Crystal, Symmetry, Case, Theory, Result, experiment
NbTiSi, I4/mmm, -, r²SCAN, density ρ 5.936 g/cm^3; mean nearest-neighbour (NN) spacing 2.620 Å; unit-cell parameter a 3.624 Å; lattice parameter c 14.38 Å; mean distance between the niobium site and the 5 closest atoms 2.652 Å, -
AlPt2Ti2Sb, I-42d, -, r²SCAN, density ρ 9.333 g/cm^3; mean nearest-neighbour (NN) spacing 2.581 Å; unit-cell parameter a 6.091 Å; lattice parameter c 12.18 Å; mean distance between the aluminum site and the 4 closest atoms 2.590 Å, -
ScS, P63/mmc, -, r²SCAN, density ρ 3.550 g/cm^3; mean nearest-neighbour (NN) spacing 2.625 Å; unit-cell parameter a 3.614 Å; lattice parameter c 6.371 Å; mean distance between the sulfur site and the 6 closest atoms 2.625 Å, ScS (Fm-3m): density = 3.66 g/cm³ (x-ray)
cubic perovskite MoBaO3, Pm-3m, [001] axis strained uniaxially by +0.5%, r²SCAN, density ρ 7.080 g/cm^3; mean nearest-neighbour (NN) spacing 2.185 Å; shortest center-to-vertex distance in the Ba coordination polyhedron 2.851 Å; longest Ba bond length in the first coordination shell 2.860 Å; average lateral strain -0.179 %, "unstrained MoBaO3 (perovskite type, Pm-3m): density = 7.079 g/cm³ (X-ray cell volume)"